1. WTaSeTe3 (Pm): PBE+D3(BJ) mean distance d_avg of the 8 nearest atoms from the Ta site 2.804 Å
2. Ta5 W1 (#10): PBEsol mean distance d_avg of the 8 nearest atoms from the Ta site 2.825 Å